Calculations on monoclinic RbLiSiAs2 (space group C2/m, monoclinic) with r²SCAN+rVV10 yield an electric field gradient Vzz at Rb of 3.50 ×10²¹ V/m², a (Vxx − Vyy)/Vzz at the Rb site of 0.39, a Rb quadrupolar coupling magnitude of 11.3 MHz, a highest pure quadrupole resonance frequency of rubidium of 5.79 MHz, an electric field gradient Vzz at Li of -0.082 ×10²¹ V/m² and a (Vxx − Vyy)/Vzz at the Li site of 0.24.

Calculations on La(SO4)Cl (space group P21/c) with r²SCAN yield an electric field gradient Vzz at La of 11.6 ×10²¹ V/m², a (Vxx − Vyy)/Vzz at the La site of 0.25, a La quadrupolar coupling magnitude of 57.8 MHz, a highest pure quadrupole resonance frequency of lanthanum of 12.3 MHz, an electric field gradient Vzz at S of 1.47 ×10²¹ V/m² and a (Vxx − Vyy)/Vzz at the S site of 0.94.